{"compound": "4H-SiC", "system": "Al at the C position, 4H polytype, C(h) site, q = -1, no phonon-carrier scattering, directionally averaged", "method": "PBEsol (partly with r2SCAN force constants) + T-matrix and Boltzmann transport", "remark": "the same calculation in r2SCAN missed its lab check on dopants that give free carriers; the defect's scattering is probably a little low; from a small supercell, whose images affect the defect strongly", "phononic thermal conductivity at 300 K with 1 × 10¹⁷ defects per cubic centimeter [W/m-K]": 423, "lattice thermal conductivity κL (300 K, 1e18 defects/cm³) [W/m-K]": 408, "lattice thermal conductivity (LTC) with 1 × 10^19 defects/cm^3 at T = 300 K [W/m-K]": 330, "κ_latt(300 K) at a defect concentration of 1×10²⁰ cm⁻³ [W/m-K]": 184}